Calculated properties

| formula | system | method | remark | initial-state O 1s binding-energy shift (relative to its element's mean in the defect-free film) [eV] | initial-state O 1s binding-energy shift (relative to the same atom without the defect) [eV] |
|---|---|---|---|---|---|
| non-crystalline InGaZnO₄ formed by cooling at 3 kelvin per picosecond | O atom (bonded to 3 Ga; 3.71 Å from the defect) at an O vacancy holding one H (charge -1; as H on metal; the missing O was bonded to 1 In, 1 Ga and 2 Zn; nearest metals Ga at 1.7 Å, Zn at 1.9 Å, In at 2.4 Å, Zn at 2.5 Å and Ga at 3.5 Å) | r²SCAN | not checked against measurements; a learned potential made the glass; it may ionize in a larger cell; metals trap two of the electrons, and in HSE06 such forms are almost never as stable as charge +1; without the cell's charged background, about 0.2 eV higher per unit of positive charge; with the core hole its sign may differ | 0.38 | -0.13 |
| amorphous In-Ga-Zn oxide (In:Ga:Zn = 1:3:2) | O atom (bonded to 1 In, 1 Ga and 1 Zn; 3.21 Å from the defect) at interstitial H (charge -1; as H on metal; nearest metals In at 1.7 Å, Zn at 1.9 Å, Ga at 2.3 Å, Ga at 2.9 Å and In at 3.3 Å) | r²SCAN | not checked against measurements; a learned potential made the glass; usually not the lowest form at this charge; without the cell's charged background, about 0.2 eV higher per unit of positive charge; with the core hole its sign may differ | -0.08 | 0.08 |